DFT results

Compound; Space group; System; Theory; Remark; Result
wurtzite AlN co-doped with Be (25% of cation sites) and Sn (25% of cation sites); -; zero stress, one Al24Be12Sn12N48 special quasirandom structure (SQS), single-domain; r²SCAN+rVV10; this method missed its lab check; "piezoelectric strain constant d33 7.0 pm/V; piezoelectric strain constant d31 -2.9 pm/V; piezoelectric strain constant d15 -2.4 pm/V; film piezoelectric modulus d33,f under substrate clamping, along c 5.06 pm/V"
Ruddlesden-Popper Sr3Ti2O7; -; (001) film at -3% biaxial strain, space group Ccce, the ideal Ruddlesden-Popper cell's axes a ≤ b; LDA; the same calculation in PBEsol on the r2SCAN+rVV10 structure missed its lab check; "electronic dielectric constant along a 5.64; electronic dielectric constant ε∞ along b 5.64; clamped-ion dielectric constant in the c direction 5.21"
2H-MoS2; P63/mmc; N dopant on a S site; r²SCAN+rVV10; -; "Bader charge of the N atom in charge state 0 -1.13 e; Bader charge of the N atom in charge state -1 -1.17 e"
β-Si3N4(0001) with 6.0 NH2 and 6.0 NH per nm²; -; "band of the twist of NH2 bonded to two Si (mixed with the Mo-N stretch of N bonded to Mo and Si; the higher in wavenumber of 2 such; one mode per cell) at the reacting site after the step N-H* + MoF6 → N-MoF5* + HF, 1.5 nm² cell"; PBEsol; "not checked against measurements; the product may have lower forms; rough, from few k-points"; IR intensity per cell summed over both in-plane directions 120 km/mol